bare TiN(100), surface Ti atom (bonded to 5 N, and to Cl of the adsorbate; 0.1 Å below the adsorbate-free surface's top heavy atom; one of 5 alike) beside intact adsorbed Si2Cl6, coverage 0.86 per nm² by PBEsol ΔSCF on r²SCAN+rVV10 geometries (remark: its lab check passed, but had no case like this; partly dissociated, with a bond stretched by over 18%; its calibration, in a metal, may not carry over) -> Ti 2p3/2 BE (vs. EF, one-point calibration to experiment) 454.93 eV
bare C54-phase TiSi2(001), surface Ti atom (bonded to 6 Si, and to F and N of the adsorbate; 0.1 Å above the adsorbate-free surface's top heavy atom) beside reacted NF3 (split into N (on Si and Ti), F (on Si) and 2 × F (on Ti)), adsorption density 0.64 nm⁻² by r²SCAN ΔSCF on r²SCAN+rVV10 geometries (remark: its lab check passed, but had no case like this; the thin slab distorts; the surface is metastable, as it has a lower form; its calibration, in a metal, may not carry over; other products may be lower) -> Ti 2p3/2 BE (vs. EF, one-point calibration to experiment) 454.65 eV